First-principles data

r2SCAN predicts that Ag5Pb2O6 (P-1) has a density of 8.41 g/cm³, an energy above competing phases of 59 meV/atom, a cohesive energy of 3.36 eV/atom and a states at Fermi level of 0.09 per eV per atom. r2SCAN predicts that ScZrMn$_4$ (P$\bar{3}$m1) has a density of 5.85 g/cm³, an energy above competing phases of 3 meV/atom, a cohesive energy of 3.92 eV/atom and a states at Fermi level of 0.54 per eV per atom. r2SCAN+U predicts that Li4CoFe3O8 (C2/m) has a density of 4.37 g/cm³. r2SCAN gives CsK$_2$LiSe$_4$ (Ccce) a density of 3.15 g/cm³ and a cohesive energy of 2.84 eV/atom. r2SCAN gives beta-pyrochlore CsW$_2$O$_6$ a density of 7.18 g/cm³, an energy above competing phases of 28 meV/atom, a cohesive energy of 6.09 eV/atom and a states at Fermi level of 0.49 per eV per atom. PBE gives CaPdSn (Pnma) a density of 6.34 g/cm³, an energy above competing phases of -47 meV/atom, a cohesive energy of 3.73 eV/atom and a states at Fermi level of 0.41 per eV per atom. r2SCAN+rVV10 gives NiMn$_2$P$_3$O$_9$F$_3$ (P$\bar{3}$m1) a density of 3.64 g/cm³, an energy above competing phases of 26 meV/atom and a cohesive energy of 5.18 eV/atom. r2SCAN gives LaCrOTe2 (Pnma) a density of 6.63 g/cm³, an energy above competing phases of 19 meV/atom and a cohesive energy of 4.82 eV/atom. r2SCAN gives K$_2$HgPdF$_6$ (R$\bar{3}$) a density of 5.07 g/cm³ and a cohesive energy of 3.28 eV/atom. r2SCAN gives Mn2Fe2O5 (C2/m) a density of 5.10 g/cm³, an energy above competing phases of 37 meV/atom, a cohesive energy of 5.12 eV/atom and a states at Fermi level of 0.05 per eV per atom. r2SCAN predicts that Pr2AlCrO6 (R-3) has a density of 6.79 g/cm³ and an energy above competing phases of 7 meV/atom. PBE gives Ti$_4$Fe$_5$Sb$_4$ (P$\bar{4}$3m) a density of 7.57 g/cm³, an energy above competing phases of -11 meV/atom, a cohesive energy of 4.69 eV/atom and a states at Fermi level of 0.95 per eV per atom. r2SCAN predicts that Fe$_2$NiN (C222$_1$) has a density of 7.43 g/cm³, an energy above competing phases of 108 meV/atom, a cohesive energy of 4.71 eV/atom and a states at Fermi level of 0.48 per eV per atom. r2SCAN+U gives Fe$_9$MoO$_{16}$ (P3m1) a density of 4.98 g/cm³. r2SCAN gives Hf2AlN MAX phase (P63/mmc) a density of 10.57 g/cm³, an energy above competing phases of 26 meV/atom, a cohesive energy of 6.45 eV/atom and a states at Fermi level of 0.32 per eV per atom. r2SCAN+U gives FeF3 (R-3) a density of 3.33 g/cm³ and an energy above competing phases of 116 meV/atom. In the lab, FeF3 (R-3c) shows a density of 3.52 g/cm³ (293 K). r2SCAN+rVV10 predicts that Li3AgGe (P63mc) has a density of 4.25 g/cm³, an energy above competing phases of 50 meV/atom, a cohesive energy of 2.68 eV/atom and a states at Fermi level of 0.25 per eV per atom. PBE gives Er$_3$Cu$_4$Si$_4$ (Immm) a density of 7.91 g/cm³ and a states at Fermi level of 0.22 per eV per atom. r2SCAN+U gives Cu$_4$CrBr$_7$ (F$\bar{4}$3m) a density of 4.36 g/cm³, an energy above competing phases of 70 meV/atom and a states at Fermi level of 0.31 per eV per atom. r2SCAN+rVV10 gives NiMn$_2$Cr$_2$Se$_6$ (P$\bar{3}$m1) a density of 5.82 g/cm³, a cohesive energy of 3.96 eV/atom and a states at Fermi level of 0.121 per eV per atom. r2SCAN+rVV10 predicts that Cs$_2$NbClF$_6$ (Fmm2) has a density of 3.24 g/cm³, an energy above competing phases of 60 meV/atom and a cohesive energy of 4.67 eV/atom. PBE+D3 gives SiF4 (I-43m) a density of 2.05 g/cm³. As measured, it has a density of 2.18 g/cm³. r2SCAN+rVV10 gives CsBeCl$_3$ (R$\bar{3}$c) a density of 2.12 g/cm³ and a cohesive energy of 3.65 eV/atom. r2SCAN predicts that LaAu$_2$Sn$_2$ (P4/nmm) has a density of 10.43 g/cm³, an energy above competing phases of -11 meV/atom, a cohesive energy of 4.12 eV/atom and a states at Fermi level of 0.40 per eV per atom.